* pyrochlore Ru2Gd2O7(110) slab: RPBE adsorption energy of atomic hydrogen at the GGA-RPBE level -0.85 eV, DFT-RPBE CH3 adsorption energy 0.30 eV, difference in adsorption energy (H minus CH3) calculated with the RPBE functional -1.14 eV
* Mo4FeSr5O15 [C2/m, #12]: r2SCAN (remark: the magnetic order is undecided) net magnetization 0.0 μB/atom
* CdZnTe2 [I-42d]: the study of doping limits (r2SCAN, against HSE06's band edges) n-type dopability limit below the conduction-band minimum (CBM) -0.07 eV, p-type doping limit relative to the valence band maximum -0.41 eV, lower of the n-type and p-type doping limits -0.41 eV
* NbLaSi3 [P63/mmc, #194]: r2SCAN incompressibility 120 GPa
* Bi2LaLi [P4/nmm, #129]: r2SCAN volume 29 A^3/atom
* ZnNa2Ge3(20-1) slab [Cm, #8]: RPBE (remark: relaxed again to a volume 10% larger than its try's) adsorption energy of atomic nitrogen at the GGA-RPBE level 0.47 eV
* Al6Pd [Cmcm, #63]: r2SCAN volume 16 A^3/atom
* TlI7(110) slab [P-1, #2]: r2SCAN+rVV10 electron affinity (semilocal DFT) 5.07 eV, ionization energy (IE) calculated with a semilocal XC functional 6.13 eV
* Hg2C [Pn-3m]: r2SCAN+rVV10 computed energy gap 0.7 eV
* Pr3NaTe4 [Pm-3m, #221]: r2SCAN+rVV10 formation energy per atom -1.7 eV per atom
* trirutile-type Ta2MgO6(100) slab: r2SCAN surface formation energy 1.3 J/m²
* Pd4Zr3(10-10) slab [R-3, #148]: r2SCAN+rVV10 surface formation energy 1.9 J/m²
* RuSc3C4 [Immm, #71]: r2SCAN+rVV10 net magnetization 0.0 μB/atom
* Bi3Sr5 [P63/mcm, #193]: r2SCAN+rVV10 volume 38 A^3/atom
* Nb5Se8 [C2/m, #12]: PBEsol shear modulus μ 38 GPa, Young's modulus (Y) 94 GPa
* Ta3ZrC4 [Cmmm, #65]: r2SCAN incompressibility 312 GPa